First-principles data

Formula	Symmetry	Case	Method	Remark	Reorganisation energy λ for q = -2, starting at the q = -1 equilibrium geometry [eV]
monoclinic HfO2	P21/c	interstitial Ni, net spin 1 μB at charge -1 and 0 μB at charge -2	r2SCAN meta-GGA	one charge is never the lowest (negative U); from an extrapolated curve; such values missed their lab check	1.06